At the HSE06 level, iron on a lattice site in diamond cubic silicon in Fd3̄m (most favourable atomic arrangement for each defect charge) shows a change in formation energy at a hydrostatic volume change of -1.5% (charge +1, Fermi level at the valence band top) of 17 meV, a change in formation energy at a hydrostatic volume change of +1.5% (charge +1, Fermi level at the valence band top) of -20 meV, a change in formation energy at -2% biaxial strain in the (001) plane in the most favourable orientation (charge +1, Fermi level at the valence band top) of -134 meV, a change in formation energy at -1% strain under uniaxial stress along [110] in the most favourable orientation (charge +1, Fermi level at the valence band top) of 29 meV and a change in formation energy at +1% strain under uniaxial stress along [110] in the most favourable orientation (charge +1, Fermi level at the valence band top) of -25 meV.